Computed values

gas-phase reaction WF<sub>6</sub> + HCl → WClF<sub>5</sub> + HF by ωB97X-D3(BJ) -> reaction entropy at 298 K and 1 bar 12.3 J/(mol K), zero-point contribution to the reaction enthalpy 3.7 kJ/mol
GaPt<sub>5</sub>P [P4/mmm], DFT-r2SCAN optimised crystal structure by LAK + Boltzmann transport with a constant mean free path (remark: the same calculation in r2SCAN missed its lab check; the lattice has imaginary phonons at 295 K in one or more functionals; a component's sign depends on the scattering that is assumed) -> ordinary weak-field Hall coefficient at 295 K (negative if electron-like) (field along a) -3.20 ×10⁻¹⁰ m³/C, ordinary weak-field Hall coefficient at 295 K (negative if electron-like) (field along c) 23.5 ×10⁻¹⁰ m³/C, ordinary weak-field Hall coefficient at 295 K (negative if electron-like) (averaged over directions) 5.69 ×10⁻¹⁰ m³/C
GaN with Si<sub>3</sub>N<sub>4</sub> films on its polar faces, N atom (bonded to 1 H at 1.03 Å, 2 Si at 1.83 to 1.88 Å and 1 Ga at 1.99 Å; 3.0 Å from the defect's centre; 1.0 Å into the amorphous Si3N4 from the interface at the Ga face (0001) of GaN) at an N vacancy (charge -1; 3.7 Å into the amorphous Si3N4 from the interface at the Ga face (0001) of GaN) in a stack by PBEsol ΔSCF on HSE06 geometries (remark: atoms' shifts narrowly missed their lab check; one small model of the interface; includes a wider rearrangement of the stack; atoms move off their sites; includes this model's interface dipole) -> core-level N 1s binding-energy shift (relative to the mean line inside the GaN without the defect) 0.84 eV, initial-state part of the N 1s shift (relative to the mean line inside the GaN without the defect) 0.12 eV, final-state (screening) part of the N 1s shift (relative to the mean line inside the GaN without the defect) 0.72 eV
vapor-phase OCH<sub>2</sub>CF<sub>3</sub> splitting into neutral CF<sub>3</sub> and HCHO fragments, parent molecule: 2,2,2-trifluoroethoxyl radical by B2GP-PLYP-D3(BJ)//ωB97X-D3(BJ) (remark: not checked against measurements) -> bond dissociation energy at 0 K 0.72 eV
reaction C6H6* → cyclo[CCHCHCHCHCH]* + H* on Si-terminated hexagonal MoSi2(10-11) by r2SCAN+rVV10//rev-vdW-DF2 (remark: the same calculation in rev-vdW-DF2 missed its lab check) -> activation barrier from the adsorbed reactant 0.93 eV, energy of the transition state relative to the gas-phase reactant 0.42 eV
non-crystalline In-Ga oxide of metal composition In:Ga = 2:1, O atom (bonded to 2 In and 1 Ga; 2.79 Å from the defect) at an O vacancy holding one H (charge +1; as H on metal; the missing O was bonded to 2 In and 1 Ga; nearest metals In at 2.0 Å, In at 2.1 Å, Ga at 2.8 Å, In at 3.1 Å and Ga at 3.2 Å) by HSE06 on r2SCAN geometries (remark: such values missed their lab check; a learned potential made the glass; includes a lasting rearrangement of the glass) -> quadrupole coupling C_Q of ¹⁷O 6.01 MHz
TiO<sub>2</sub> in the amorphous state, one Ne atom, bottleneck of one cell, ring = 4 Ti + 4 O, d(bottleneck center–nearest atom) = 0.99 Å in the unperturbed host, guest–host d<sub>min</sub> = 2.19 Å for Ne···O by transition-state theory on r2SCAN+rVV10 (remark: not checked against measurements; a learned potential made the glass; bonds of the glass change; uncertain by an order of magnitude or more; a real film may be far more permeable) -> log10 of the permeability in mol/(m s Pa) (that cell's, dilute gas, 25 °C) -54.7, log10 of the permeability in mol/(m s Pa) (that cell's, dilute gas, 200 °C) -39.7, log10 of the permeability in mol/(m s Pa) (that cell's, dilute gas, 400 °C) -32.1
aqueous reaction of water with the SiBN model cluster Si(NH<sub>2</sub>)<sub>3</sub>-NHBH<sub>2</sub> that breaks the Si–N bond, in neat water with 3 additional explicit waters, associative route by ωB97M-V/C-PCM//B3LYP-D4 (remark: this method missed its lab check; probably overstates the barrier, as another protonated group would leave first; ωB97M-V's Si-N barriers are far below those from measured etch rates) -> Gibbs energy barrier at 25 °C (largest rise from the reactants or any minimum reached first, even off the path) 97.8 kJ/mol, log10 of the Eyring rate per bond in s⁻¹ (25 °C, in pure water) -4.3
monoclinic HfO<sub>2</sub>(-111) hydroxylated to 2.3 bridged and 2.3 terminal OH groups/nm², Hf atom (in C9H24HfN3O3; bonded to 3 N, and to 2 O of the surface) of the adsorbed product of the step O-Hf(NEtMe)3* + O3 → O-Hf(NEtMe)2(NMeCHMe-OOOH)* (earlier: Hf(NEtMe)4 binds at O-H and loses NEtMe as HNEtMe), at a coverage of 0.76/nm² by PBEsol ΔSCF on r2SCAN+rVV10 geometries (remark: not checked against measurements; the product may have lower forms; less sure for a transition metal in a compound) -> core-level Hf 4f7/2 binding-energy shift (relative to Hf bonded to 4 N in gaseous Hf(NEtMe)4) 0.65 eV
gas-phase dissociation Si(CH2SiMe3)F3⁻ → Si(CH2SiMe3)F2 + F⁻ by ωB97M-V//ωB97X-D3(BJ) (remark: not checked against measurements; the ion is at best metastable; a dipole-bound anion wouldn't show in this basis) -> dissociation energy at 0 K 2.87 eV
gas-phase ion-pair formation e⁻ + AsH2(NEtMe) → AsH(NEtMe)⁺ + H⁻ + e⁻ by B2GP-PLYP-D3(BJ)//ωB97X-D3(BJ) (remark: not checked against measurements) -> thermochemical threshold energy at 0 K 8.80 eV
a single Mo adatom on monolayer MoSe2, unreacted with the surface by rev-vdW-DF2 (remark: the same calculation in r2SCAN+rVV10 missed its lab check) -> binding energy against the free atom (positive if bound) 1.14 eV